DFT results

ordered Mg0.5Hg0.25Zn0.25S (Cm), +3% biaxial strain in the (010) plane
functional: DD-RSH-CAM
onset of strong absorption (10 per μm): 3.488 eV
reflectance at 589 nm: 15.26 %
refractive index at 589 nm: 2.282
extinction coefficient at 589 nm: 0.000
refractive index at 193 nm: 2.595
extinction coefficient at 193 nm: 0.584

γ-germanium telluride
functional: rev-vdW-DF2
onset of strong absorption (10 per μm): 0.691 eV
reflectance at 589 nm: 78.34 %
refractive index at 589 nm: 3.198
extinction coefficient at 589 nm: 6.437
refractive index at 193 nm: 1.652
extinction coefficient at 193 nm: 1.982
experiment: GeTe (R3m): refractive index = 6 (polycrystal, 298 K, zero-frequency limit, electronic part only)

InNbP2O8 (C2/m)
functional: DFT-HSE06
onset of strong absorption (10 per μm): 4.840 eV
reflectance at 589 nm: 8.254 %
refractive index at 589 nm: 1.806
extinction coefficient at 589 nm: 0.000
refractive index at 193 nm: 1.901
extinction coefficient at 193 nm: 1.147

Cd2MgSSe2 (P-3m1)
functional: DFT-r2SCAN
onset of strong absorption (10 per μm): 2.991 eV
reflectance at 589 nm: 25.77 %
refractive index at 589 nm: 3.061
extinction coefficient at 589 nm: 0.040
refractive index at 193 nm: 1.856
extinction coefficient at 193 nm: 1.851

ordered Cs0.5K0.5GeAs (P3m1)
functional: DFT-HSE06
onset of strong absorption (10 per μm): 1.895 eV
reflectance at 589 nm: 34.94 %
refractive index at 589 nm: 3.707
extinction coefficient at 589 nm: 0.796
refractive index at 193 nm: 1.269
extinction coefficient at 193 nm: 2.055

Au2ZnSiS3Se (Cm)
functional: r²SCANh
onset of strong absorption (10 per μm): 3.047 eV
reflectance at 589 nm: 23.53 %
refractive index at 589 nm: 2.884
extinction coefficient at 589 nm: 0.002
refractive index at 193 nm: 2.155
extinction coefficient at 193 nm: 1.645

cubic lead hafnate
functional: DFT-r2SCAN
onset of strong absorption (10 per μm): 3.666 eV
reflectance at 589 nm: 19.21 %
refractive index at 589 nm: 2.561
extinction coefficient at 589 nm: 0.000
refractive index at 193 nm: 2.582
extinction coefficient at 193 nm: 1.651

yttrium tungsten oxide (Y6WO12) (R-3), at 4 GPa
functional: DFT-PBEsol
onset of strong absorption (10 per μm): 3.638 eV
reflectance at 589 nm: 16.05 %
refractive index at 589 nm: 2.337
extinction coefficient at 589 nm: 0.000
refractive index at 193 nm: 2.513
extinction coefficient at 193 nm: 0.753

tin titanium bromide (SnTiBr6) (Fm-3m)
functional: DFT-r2SCAN
onset of strong absorption (10 per μm): 2.081 eV
reflectance at 589 nm: 34.51 %
refractive index at 589 nm: 3.768
extinction coefficient at 589 nm: 0.527
refractive index at 193 nm: 1.263
extinction coefficient at 193 nm: 0.435

magnesium tungsten oxide (Mg2WO5) (Cmcm)
functional: RS-DDH
onset of strong absorption (10 per μm): 5.562 eV
reflectance at 589 nm: 10.52 %
refractive index at 589 nm: 1.960
extinction coefficient at 589 nm: 0.000
refractive index at 193 nm: 2.749
extinction coefficient at 193 nm: 1.483

calcium niobium vanadium oxide (CaNbVO6) (P1)
functional: HLE17
onset of strong absorption (10 per μm): 2.621 eV
reflectance at 589 nm: 19.36 %
refractive index at 589 nm: 2.572
extinction coefficient at 589 nm: 0.000
refractive index at 193 nm: 1.660
extinction coefficient at 193 nm: 1.241

BaHfAs2O8 (P-3m1)
functional: DD-RSH-CAM
onset of strong absorption (10 per μm): 8.972 eV
reflectance at 589 nm: 5.683 %
refractive index at 589 nm: 1.626
extinction coefficient at 589 nm: 0.000
refractive index at 193 nm: 1.766
extinction coefficient at 193 nm: 0.000

Ag5F4I (I4/m), on the lattice of Ag5F4Br
functional: DFT-r2SCAN
onset of strong absorption (10 per μm): 2.817 eV
reflectance at 589 nm: 18.55 %
refractive index at 589 nm: 2.509
extinction coefficient at 589 nm: 0.087
refractive index at 193 nm: 1.600
extinction coefficient at 193 nm: 0.917

HCl3 (P21/m)
functional: HSE06+D3(BJ)
onset of strong absorption (10 per μm): 4.553 eV
reflectance at 589 nm: 7.491 %
refractive index at 589 nm: 1.754
extinction coefficient at 589 nm: 0.000
refractive index at 193 nm: 1.653
extinction coefficient at 193 nm: 0.037

CBr4 (I-42m)
functional: r²SCAN+D3(BJ)
onset of strong absorption (10 per μm): 4.109 eV
reflectance at 589 nm: 10.96 %
refractive index at 589 nm: 1.990
extinction coefficient at 589 nm: 0.000
refractive index at 193 nm: 1.833
extinction coefficient at 193 nm: 1.143
experiment: CBr4 (monoclinic, C2/c): refractive index = 1.726 (at 589 nm, greatest principal value)

SiC (silicon carbide) (P3m1), +1% uniaxial strain along [1-100]
functional: B1WC
onset of strong absorption (10 per μm): 5.644 eV
reflectance at 589 nm: 19.10 %
refractive index at 589 nm: 2.553
extinction coefficient at 589 nm: 0.000
refractive index at 193 nm: 3.795
extinction coefficient at 193 nm: 0.637
experiment: unstrained SiC (4H, P63mc): refractive index = 2.64 (at 600 nm)

magnesium gallium hafnium oxide (MgGa2HfO6) (R3)
functional: DFT-PBEsol
onset of strong absorption (10 per μm): 4.536 eV
reflectance at 589 nm: 13.24 %
refractive index at 589 nm: 2.144
extinction coefficient at 589 nm: 0.000
refractive index at 193 nm: 2.547
extinction coefficient at 193 nm: 1.029

SrCaZn2Cl8 (I-4)
functional: DD-r²SCANH
onset of strong absorption (10 per μm): 7.988 eV
reflectance at 589 nm: 6.697 %
refractive index at 589 nm: 1.698
extinction coefficient at 589 nm: 0.000
refractive index at 193 nm: 1.908
extinction coefficient at 193 nm: 0.000

ordered Cs0.25Rb0.25K0.5SrBi (I4mm), -1.6% biaxial strain in the (001) plane
functional: DFT-HSE06
onset of strong absorption (10 per μm): 2.141 eV
reflectance at 589 nm: 28.56 %
refractive index at 589 nm: 3.231
extinction coefficient at 589 nm: 0.438
refractive index at 193 nm: 1.099
extinction coefficient at 193 nm: 1.069

chromium tin oxide (CrSn2O6) (P42/mnm), -2.4% uniaxial strain along [110]
functional: DFT-r2SCAN
onset of strong absorption (10 per μm): 1.570 eV
reflectance at 589 nm: 14.23 %
refractive index at 589 nm: 2.040
extinction coefficient at 589 nm: 0.521
refractive index at 193 nm: 1.945
extinction coefficient at 193 nm: 1.099

Ag2GeSTe2 (Cmc21), +0.8% uniaxial strain along [100]
functional: DFT-r2SCAN
onset of strong absorption (10 per μm): 1.005 eV
reflectance at 589 nm: 30.56 %
refractive index at 589 nm: 2.958
extinction coefficient at 589 nm: 1.173
refractive index at 193 nm: 1.818
extinction coefficient at 193 nm: 1.975

Sn3PbO8 (Pm), +2% biaxial strain in the (001) plane
functional: DFT-HSE06
onset of strong absorption (10 per μm): 3.056 eV
reflectance at 589 nm: 16.37 %
refractive index at 589 nm: 2.357
extinction coefficient at 589 nm: 0.063
refractive index at 193 nm: 2.112
extinction coefficient at 193 nm: 0.670

PbGe3Te4 (R3m), at 3 GPa
functional: BEEF-vdW
onset of strong absorption (10 per μm): 1.084 eV
reflectance at 589 nm: 64.15 %
refractive index at 589 nm: 5.102
extinction coefficient at 589 nm: 4.437
refractive index at 193 nm: 0.865
extinction coefficient at 193 nm: 1.732

NaLiRaSnS4 (I-4), on the lattice of NaLiRaSnSe4
functional: DFT-HSE06
onset of strong absorption (10 per μm): 4.130 eV
reflectance at 589 nm: 12.73 %
refractive index at 589 nm: 2.109
extinction coefficient at 589 nm: 0.000
refractive index at 193 nm: 2.380
extinction coefficient at 193 nm: 1.665